tetragonal AlSc2N3(001) surface in I4/mmm, tetragonal, thickness t = 19.6 Å / DFT-PBE / ionisation energy: 3.1 eV